DFT results

| crystal | case | functional | remark | result |
|---|---|---|---|---|
| amorphous SiO2 with 4.1 OH/nm² | reaction O-H* + HfCp(NMe2)3 → O-Hf(C5H5)(NMe2)2* + HNMe2 (HfCp(NMe2)3 = (cyclopentadienyl)tris(dimethylamido)hafnium) at a full inhibitor layer of (dimethylamino)dimethyl(octyl)silane (bound by SiMe2(nOct)(NMe2) + H* → SiC10H23* + C2H7N; 2.8 per nm²), less one molecule per cell,, 1.45 nm² surface unit cell | r²SCAN+rVV10 | an unconfirmed saddle; one patch of a glass that a learned potential made; the reference layer relaxed to a lower form; the slab has a lower form | Bader charge of the reacting O atom at the transition state -1.53 e; Bader charge of the reacting H atom at the transition state 0.61 e; Bader charge of the reacting Hf atom at the transition state 2.38 e; Bader charge of the reacting N atom at the transition state -1.27 e |
| amorphous Ta2O5 with 4.7 OH/nm² | reaction O-[C5H13O2Si]* + MoCl5 → O-MoCl4* + [C5H13O2Si]Cl at a full inhibitor layer of trimethoxy(propyl)silane (bound by Si(nPr)(OMe)3 + H* → SiC5H13O2* + CH4O; 1.6 per nm²), 1.27 nm² periodic slab, gas held at 10 Pa | transition-state theory on r²SCAN+rVV10 | not checked against measurements; an unconfirmed saddle; one patch of a glass that a learned potential made; the slab has a lower form; with estimated vibrations | log10 of the prefactor of the reaction from the adsorbed state in s⁻¹ (400 °C) 13.2; log10 of the rate constant of the reaction from the adsorbed state in s⁻¹ (400 °C) 0.1 |
| clean cobalt (0001) surface | MoCl5 adsorbed on a full inhibitor layer of trimethoxy(propyl)silane (bound by Si(nPr)(OMe)3 → SiC6H15O3* + ½ H2; 1.4 per nm²), less one molecule per cell,, 1.47 nm² periodic slab, gas held at 10 Pa | transition-state theory on optB88-vdW//r²SCAN+rVV10 | not checked against measurements; its electronic state is in doubt; with estimated vibrations | log10 of the equilibrium fractional coverage by the intact molecule, ignoring reactions (400 °C) 0.0 |
| clean rhodium (111) surface | reaction MoCl5 → MoCl4* + Cl* at a full inhibitor layer of butanethiol (bound by BuSH → C4H9S* + ½ H2; 7.0 per nm²), less one molecule per cell,, 0.99 nm² periodic slab, gas held at 10 Pa | transition-state theory on r²SCAN+rVV10 | not checked against measurements; an inhibitor lifts off the surface, over an unknown barrier; each molecule is taken to wait as the bound ion; from a constrained structure, not a true saddle; includes a rearrangement of the surface; r2SCAN+rVV10's magnetism here may be an artefact; the inhibitors move aside, over an unknown barrier; the reference layer relaxed to a lower form; the top may be a constrained point on the way into the layer; with estimated vibrations | log10 of the reverse rate constant in s⁻¹ (400 °C) -8.5; log10 of the reaction probability per collision (400 °C) -18.6 |
| clean ruthenium (0001) surface | reaction Mn(EtCp)2 → Mn(EtCp)* + EtCp* (Mn(EtCp)2 = bis(ethylcyclopentadienyl)manganese), 1.01 nm² surface unit cell | optB88-vdW//r²SCAN+rVV10 | r2SCAN+rVV10 missed its lab check on barriers; from a constrained structure, not a true saddle; the gas's spin state is unsure | transition-state energy (relative to the separated reactants) -3.51 eV |
| clean tungsten (110) surface | reaction W(CO)6 → W(CO)5* + CO* at a full inhibitor layer of aniline (bound by aniline → C6H6N* + ½ H2; 2.7 per nm²), less one molecule per cell,, 1.48 nm² periodic slab, gas held at 10 Pa | transition-state theory on r²SCAN+rVV10 | not checked against measurements; from a constrained structure, not a true saddle; other bonds change too; the top may be a constrained point on the way into the layer; with estimated vibrations | log10 of the net rate per site in s⁻¹, ignoring competing reactions (150 °C) 3.7; log10 of the net rate per site in s⁻¹, ignoring competing reactions (250 °C) 3.0; log10 of the net rate per site in s⁻¹, ignoring competing reactions (350 °C) 2.4 |
| La2O3(0001) (hexagonal, hydroxylated, 10.0 OH/nm²) | reaction [C4H9S]* + Ru(EtCp)2 → EtCp* + [C4H9S]Ru(EtCp) (Ru(EtCp)2 = bis(ethylcyclopentadienyl)ruthenium) at a full inhibitor layer of butanethiol (bound by BuSH + OH* → C4H9S* + H2O; 5.8 per nm²), 1.20 nm² surface unit cell | HSE06-D3(BJ)//r²SCAN+rVV10 | not checked against measurements; crowded by its periodic images; from a constrained structure, not a true saddle; the slab has a lower form; the surface has many forms, and lower ones may exist | activation barrier (from the adsorbed state) 10.90 eV |
| amorphous MoO3 slab with 4.1 OH per nm², standing in for the native oxide on Mo, on which O-H* + MoO2Br2 → O-MoO2Br* + HBr has taken place | reaction MoO2Br* + H2 → (MoO2Br·H2)* (with its H-H bond parted), 1.46 nm² surface unit cell | HSE06-D3(BJ)//r²SCAN+rVV10 | not checked against measurements; one patch of a glass that a learned potential made; the path was followed in a higher electronic state; the precursor's own reaction is doubtful | reaction energy (from the separated reactants to the adsorbed products) -1.23 eV |